First-principles data

We ran r2SCAN-D4//ωB97X-D3(BJ) on the gas-phase addition MoO2Br2 + H2 → MoH(O)(OH)Br2 (remark: not checked against measurements) and found that its enthalpy change of the reaction at 298 K is 57.3 kJ/mol. When [Sc(OH)4(H2O)2]− in water (singlet state, distorted octahedral geometry) is calculated with B3LYP-D4/C-PCM with no outer waters, the largest harmonic wavenumber is 3836 cm-1. We ran harmonic transition-state theory on rev-vdW-DF2 on SiHF3* → SiHF2* + F* on the Si-terminated tetragonal MoSi2(112) surface (remark: this method missed its lab check on barriers) and found that its log10 of the forward rate constant in s⁻¹ at 200 °C is 3.3, its log10 of the forward rate constant in s⁻¹ at 300 °C is 4.7, its log10 of the forward rate constant in s⁻¹ at 400 °C is 5.7, its log10(k_rev/s⁻¹) at 300 °C, per site at unit coverages is -1.7 and its reactive sticking coefficient at 300 °C (log10) is -8.6. We ran harmonic transition-state theory on optB88-vdW//rev-vdW-DF2 on the dissociation step *CCC → *C2 + *C on the Si-terminated (10-12) facet of NbSi2 (remark: the same calculation in rev-vdW-DF2 missed its lab check on barriers; the surface itself rearranges; the saddle has no imaginary mode on a rigid slab; the barrier may be too low, as DFT didn't follow the whole path) and found that its log10 of the forward rate constant in s⁻¹ at 200 °C is -8.7, its log10 of the forward rate constant in s⁻¹ at 300 °C is -4.9 and its log10 of the forward rate constant in s⁻¹ at 400 °C is -2.2. We ran ωB97M-V//ωB97X-D3(BJ) on the gas-phase dissociation SnBr2I⁺ → SnBr2 + I⁺ (remark: not checked against measurements) and found that its dissociation energy at 0 K is 3.05 eV. When an O atom (bonded to 1 In, 1 Ga and 2 Zn; to 1 In and 3 Zn without the defect; 1.83 Å from the defect) at an O vacancy (charge 0; the missing O was bonded to 1 In, 1 Ga and 1 Zn; nearest metals In at 1.7 Å, Zn at 2.0 Å, Ga at 2.1 Å, Zn at 2.8 Å and Ga at 3.1 Å) in amorphous InGaZnO4 (cooled at 3 K/ps) is calculated with LAK on r2SCAN geometries (remark: such values missed their lab check; a learned potential made the glass; it may ionize in a larger cell), the C_Q(¹⁷O) is -2.79 MHz. We ran PBEsol with a finer k-mesh on r2SCAN+rVV10 geometries on ferroelectric orthorhombic (Pca2_1) ZrO2(111) sandwiched between short-circuited W(111) electrodes (6 cation layers thick, bcc W strained to match the film, single domain with abrupt interfaces, polarization relative to cubic fluorite) (remark: the same calculation in HSE06 missed its lab check; the electrode is strained by up to 7.2%) and found that its electron barrier Φe at the interface with negative bound polarization charge is 0.67 eV, its electron SBH at the interface on the head side of the polarization vector is 0.82 eV, its p-type Schottky barrier with polarisation pointing away from the interface is 3.20 eV and its Φp (P pointing toward the interface) is 3.04 eV. When Al(OiPr)3 adsorbed on bare Cu(111) (0.67 intact molecules per nm²) is calculated with rev-vdW-DF2 (remark: the same calculation in r2SCAN+rVV10 missed its lab check; counts from the monomer, though the vapour can be largely dimers), the adsorption energy (negative if bound) is -1.76 eV. When the reaction O-H* + O-Si(SiCl3)Cl2* → (O)2Si(SiCl3)Cl* + HCl (later ligand exchange; following O-H* + Si2Cl6 → O-Si(SiCl3)Cl2* + HCl; the grafted Si is bonded to one O of the surface; SiCl3 = trichlorosilyl) on amorphous SiO2 with 4.1×10¹⁴ OH/cm² (surface supercell of 1.45 nm²) is calculated with rev-vdW-DF2//r2SCAN+rVV10 (remark: not checked against measurements; one patch of a glass that a learned potential made), the energy of reaction to the separated products, best of the sites examined is 0.80 eV. We ran transition-state theory on rev-vdW-DF2//r2SCAN+rVV10 on the reaction In(CH3)3(g) → In(CH3)2* + CH3* (dissociative adsorption) at the two atoms of one dimer (bare As and bare As) on clean GaAs(001)-β2(2×4) (the dimer is a top one, 2.55 nm² cell) (remark: r2SCAN+rVV10 missed its lab check on barriers) and found that its log10 of the gas-surface reaction rate in s⁻¹ per free site at a reactant gas pressure of 1 Torr and 400 °C is -4.0, its log10 of the gas-surface reaction rate in s⁻¹ per free site at a reactant gas pressure of 1 Torr and 550 °C is -3.1, its log10 of the gas-surface reaction rate in s⁻¹ per free site at a reactant gas pressure of 1 Torr and 700 °C is -2.4, its common logarithm of the rate constant in s⁻¹ for the adsorbed reactant to cross the barrier at 400 °C is 4.4, its common logarithm of the rate constant in s⁻¹ for the adsorbed reactant to cross the barrier at 550 °C is 5.9 and its common logarithm of the rate constant in s⁻¹ for the adsorbed reactant to cross the barrier at 700 °C is 7.0. We ran r2SCAN+rVV10 on r2SCAN geometries on (111) cleavage through a layer of substitutional S on Al sites in cubic aluminium [Fm-3m, cubic] (S coverage 3.63 atoms nm⁻² or 1 per 4 primitive 1×1 cells, no net cell charge, cleavage through a 2.30 Å interlayer gap) (remark: the same calculation in r2SCAN missed its lab check) and found that its change in relaxed work of separation per S atom (bulk-to-surface segregation energy, negative if embrittling) is -1.68 eV and its relative change in relaxed cleavage energy compared with the pristine crystal is -44.4 %. When gaseous MoO2I is calculated with ωB97M-V//PBE0-D3(BJ), the spin multiplicity (2S + 1) of the lowest-energy spin state is 2.